Simulation summary

* ordered CdSe$_{0.5}$Te$_{0.5}$ in P-4m2, biaxially strained by +3% in the (001) plane: optB88-vdW volume 34 Å³/atom
* Na2CoSnO4 in C2/m, +1% biaxial strain in the (001) plane: DFT (PBE) volume 12 Å³/atom
* ordered Ta$_{1.5}$Nb$_{0.5}$S$_{5}$ in Pmm2: SevenNet-0 (machine-learned potential) (remark: without LO-TO splitting) top zone-centre optical mode 435 cm^-1
* PbTi$_{2}$HfO$_{6}$ in P4/mmm: DFT (PBEsol) electronic DOS in a window of about ±0.2 eV centered on the Fermi energy 0.328 states/eV per atom
* TaTe$_{2}$ (tantalum ditelluride), isolated sheet: PET-OMAD-S (machine-learned potential) lowest optical-branch frequency at the BZ center (negative for an imaginary mode) 110.9 cm^-1
* CsCu$_{2}$Br$_{3}$ in Cmcm: PBEsol+D3(BJ) reciprocal of the direction-averaged inverse hole effective mass 1.569 m_0
* Nb$_{4}$C$_{3}$N in Pm-3m: DFT (PBEsol) mass density 8.054 g/cm3, average nearest-neighbour interatomic distance 2.215 angstrom, lattice parameter a 4.430 angstrom, ⟨d⟩ from the Nb site to its 6 NNs 2.215 angstrom
* Ba2LuNbO6 in Fm-3m: PBE0@PBE theoretical E$_{gap}$ 5.5 eV